Within transition-state theory on HSE06-D3(BJ)//r2SCAN+rVV10, the reaction O-H* + Hf(MeCp)2Me(OMe) → O-Hf(MeCp)2(OMe)* + CH4 (Hf(MeCp)2Me(OMe) = methoxo(methyl)bis(methylcyclopentadienyl)hafnium) at a full inhibitor layer of aniline (bound by aniline + OH* → C6H6N* + H2O; 4.2 per nm²) on a-HfO$_2$ with a surface OH coverage of 6.7 per nm² (1.19 nm² cell, gas at 10 Pa) (remark: not checked against measurements; a surface atom is drawn up, over an unknown barrier; from a constrained structure, not a true saddle; one patch of a glass that a learned potential made; the final products' energy is unknown; with estimated vibrations) is found to have a log10 of the net rate per site in s⁻¹, ignoring competing reactions (150 °C) of -40.2, a log10 of the net rate per site in s⁻¹, ignoring competing reactions (250 °C) of -33.5 and a log10 of the net rate per site in s⁻¹, ignoring competing reactions (350 °C) of -28.9. Within transition-state theory on optB88-vdW//r2SCAN+rVV10, the reaction O-[C4H12NSi]* + Hf(OiPr)4 → O-Hf(OiPr)3* + [C4H12NSi]OiPr (Hf(OiPr)4 = tetraisopropoxohafnium) at a full inhibitor layer of bis(dimethylamino)dimethylsilane (bound by SiMe2(NMe2)2 + H* → SiC4H12N* + C2H7N; 2.1 per nm²) on a-SiO$_2$ with a surface OH coverage of 4.1 per nm² (1.45 nm² cell, gas at 10 Pa) (remark: not checked against measurements; an unconfirmed saddle; one patch of a glass that a learned potential made; the slab has a lower form; with estimated vibrations) is found to have a log10 of the net rate per site in s⁻¹, ignoring competing reactions (150 °C) of -10.7, a log10 of the net rate per site in s⁻¹, ignoring competing reactions (250 °C) of -9.6 and a log10 of the net rate per site in s⁻¹, ignoring competing reactions (350 °C) of -8.9. The reaction [CH3O3S]* + Ru(tmm)(CO)3 → [CH3O3S]Ru(tmm)(CO)2* + CO (Ru(tmm)(CO)3 = tricarbonyl(trimethylenemethane)ruthenium) at a full inhibitor layer of methanesulfonic acid (bound by MeSO3H + NH2* → CH3SO3* + NH3; 3.4 per nm²) on a-Si$_3$N$_4$ with 4.3 NH$_2$/nm² and 4.3 NH/nm² (1.16 nm² cell, gas at 10 Pa) was studied in transition-state theory on HSE06-D3(BJ)//r2SCAN+rVV10 (remark: not checked against measurements; an unconfirmed saddle; its edge-sharing tetrahedra may be unusually reactive; one patch of a glass that a learned potential made; the slab has a lower form; with estimated vibrations), where its log10 of the net rate per site in s⁻¹, ignoring competing reactions (150 °C) equals -16.2, its log10 of the net rate per site in s⁻¹, ignoring competing reactions (250 °C) equals -13.1 and its log10 of the net rate per site in s⁻¹, ignoring competing reactions (350 °C) equals -11.0. Within transition-state theory on r2SCAN+rVV10, the reaction Si(nPr)Cl3 → SiC3H7* + Cl* + Cl* + Cl* (in which further bonds part too; Si(nPr)Cl3 = trichloro(propyl)silane) on clean Mo(110) (1.12 nm² cell, gas at 10 Pa) (remark: this method missed its lab check on sticking probabilities; an upper limit; no saddle was found; other bonds change too) is found to have a log10 of the net rate per site in s⁻¹, ignoring competing reactions (150 °C) of 4.3, a log10 of the net rate per site in s⁻¹, ignoring competing reactions (250 °C) of 4.2, a log10 of the net rate per site in s⁻¹, ignoring competing reactions (350 °C) of 4.2 and a log10 of the net rate per site in s⁻¹, ignoring competing reactions (450 °C) of 4.2.